{"compound": "(100) BaLaFeO4 surface", "space_group": "I4mm", "system": "7.5 Å thin film", "method": "PBEsol+DMFT", "largest lasting moment of a d shell in the paramagnet [μB]": 4.665, "largest instantaneous moment of a d shell [μB]": 4.697}
{"compound": "HgCoC4N4Se4", "space_group": "I-4", "system": "B substitutional on C, 25% B-doped", "method": "PBEsol+DMFT", "largest lasting moment of a d shell in the paramagnet [μB]": 3.580, "largest instantaneous moment of a d shell [μB]": 3.639}
{"compound": "CoAl12", "space_group": "Im-3", "method": "PBEsol+DMFT", "largest lasting moment of a d shell in the paramagnet [μB]": 0.124, "largest instantaneous moment of a d shell [μB]": 1.375, "mass enhancement of the quasiparticles": 1.070}
{"compound": "(100) TbNiSb2 surface", "space_group": "P4/nmm", "system": "6.4 Å thin film", "method": "PBEsol+DMFT", "largest lasting moment of a d shell in the paramagnet [μB]": 0.118, "largest instantaneous moment of a d shell [μB]": 1.009, "mass enhancement of the quasiparticles": 1.231}